We ran HSE06 on a complex of carbon at the oxygen position and magnesium at the silicon position (CO–MgSi) in alpha-quartz silica (space group #154) (charge -1, spin 1/2, about C1 symmetry, nucleus: Si with 3 O at 1.63 to 1.65 Å and 1 C at 1.79 Å, 1.79 Å from the atom with the most spin) (remark: the isotropic part lacks core polarization) and found that its weakest principal silicon-29 hyperfine coupling is 36.6 MHz, its intermediate-magnitude principal value of the ²⁹Si hyperfine tensor is 53.2 MHz and its ²⁹Si A-tensor eigenvalue of greatest magnitude is 54.0 MHz.

When tungsten at the silicon position (WSi) in 4H-silicon carbide (4H polytype, charge +1, spin 1/2, on the quasi-cubic site of Si, about Cs symmetry, nucleus: Si with 4 C at 1.88 to 1.91 Å, 3.17 Å from the atom with the most spin, mean of 2 alike) is calculated with HSE06 (remark: the isotropic part lacks core polarization), the weakest principal silicon-29 hyperfine coupling is -16.4 MHz, the intermediate-magnitude principal value of the ²⁹Si hyperfine tensor is -16.9 MHz and the ²⁹Si A-tensor eigenvalue of greatest magnitude is -20.0 MHz.